{"formula": "rhombohedral Al2GaInO6", "sg": "R3", "case": "+0.5% biaxial strain in the (0001) plane", "xc": "DFT (PBE)", "electron effective mass [mₑ]": 0.29}
{"formula": "rhombohedral ordered Sr0.5Ca0.5O", "sg": "R-3m", "case": "+1.2% uniaxial strain along [0001]", "xc": "DFT-LDA", "remark": "doubtful: the differences between the cells may be largely numerical noise or rounding", "electron effective mass [mₑ]": 0.53}
{"formula": "tetragonal YSi2NbO8", "sg": "I-4", "case": "-0.75% biaxial strain in the (100) plane", "xc": "DFT (PBEsol)", "remark": "doubtful: the k-points may have missed a band edge, or a crossing of bands", "electron effective mass [mₑ]": 4.87}
{"formula": "monoclinic Nb2O5", "sg": "P2_1/m", "case": "+2.4% uniaxial strain along [100], other dimensions held", "xc": "PBE+D3(BJ)", "remark": "doubtful: the result may have an error that comes from the set-up or the analysis", "electron effective mass [mₑ]": 1.12, "experiment": "unstrained Nb2O5 (phase not stated): electron mass 3 m_e (density-of-states)"}
{"formula": "trigonal ScGe2SbSe5", "sg": "P3m1", "xc": "r2SCAN meta-GGA", "remark": "doubtful", "electron effective mass [mₑ]": 0.29}
{"formula": "GeSiO4", "sg": "P2", "xc": "r2SCAN meta-GGA", "electron effective mass [mₑ]": 0.51}
{"formula": "ScSi2TaO8", "sg": "I-4m2", "case": "+1% uniaxial strain along [001]", "xc": "optB86b-vdW", "electron effective mass [mₑ]": 1.75}
{"formula": "monoclinic Sc2O3", "sg": "C2/m", "case": "-1.2% uniaxial strain along [001]", "xc": "DFT (PBEsol)", "electron effective mass [mₑ]": 2.68}
{"formula": "tetragonal ordered Hf0.75Zr0.25O2", "sg": "I-42m", "case": "on the lattice of Hf3TiO8", "xc": "rVV10+U", "electron effective mass [mₑ]": 1.00}
{"formula": "monoclinic AgLi4F5", "sg": "C2/m", "case": "-1.5% biaxial strain in the (001) plane", "xc": "DFT (PBEsol)", "electron effective mass [mₑ]": 1.07}
{"formula": "orthorhombic TiSiO4", "sg": "Cmmm", "case": "on the lattice of SnSiO4", "xc": "DFT (PBEsol)", "electron effective mass [mₑ]": 0.80}
{"formula": "monoclinic MoW3S4Se4", "sg": "Pm", "case": "-1.5% uniaxial strain along [010]", "xc": "DFT-LDA", "remark": "doubtful", "electron effective mass [mₑ]": 0.59}